Calculated properties

ZrPt2S2Se4 (Cm), two-dimensional crystal, 4 layers / HSE06+D3 (remark: doubtful) / E_vac − E_CBM 4.79 eV
Ta3W3Mo2 (Immm) / PET-OMat-S (machine-learned potential) / Voigt–Reuss–Hill shear modulus 87.17 GPa / Young's modulus (Voigt–Reuss–Hill average) 233.6 GPa / Poisson's ratio (Voigt–Reuss–Hill average) 0.340 / polycrystalline longitudinal sound velocity 4.751 km s⁻¹ / speed of sound (shear waves, polycrystal) 2.339 km s⁻¹ / Debye temperature from elastic constants 305.6 K
InAlBSb3 (Cm) / DFT-r2SCAN / formation energy from the elements 0.12 eV per atom
Mn2SSe2 (R-3m) / DFT (LDA) (remark: without LO-TO splitting) / highest-frequency Γ mode without LO–TO splitting 286 cm-1
CsNaTiO3 (Cmcm), P substituting for O (6-fold site), 1 in 18 / RS-DDH / theoretical max. energy gap near EF 2.692 eV / theoretical energy gap between occupied and unoccupied states 2.692 eV / net spin magnetic moment per cell 1 μB / largest local magnetic moment (spin contribution) 0.494 μB
Sr2CaMoN4 (Pmn21), neutral Sr self-interstitial, 32-atom cell, from the pure elements / DFT-r2SCAN / defect formation enthalpy ΔHf 2.18 eV
NbPt3, (100) slab, about 9 Å thick / DFT-r2SCAN / N(E) within ~0.2 eV of EF 0.595 states/eV per atom
Mg3PdIn, (001) film, about 9 Å thick (on the ordered crystal's own axes), with Al for the outermost In / DFT-HSE06 / theoretical energy band gap 0.00 eV
In2MnZr2S6 (C2/m), (010) face, 16.3 Å film / r²SCAN+rVV10 (remark: not the ground state) / E_vac − E_CBM 4.42 eV
ordered InP0.5As0.5 (Pca21) / DFT-PBEsol / Debye temperature from elastic constants 263.4 K
Cd3HgZn2S6 (P3m1), N dopant on a S site (site 5 of 6), 1 in 18 / SevenNet-l3i5 (machine-learned potential) / substitution energy E_sub 3.26 eV
HfTi2MoN4 (P-3m1) / HISS / N(E) within ~0.4 eV of EF 0.290 states/eV per atom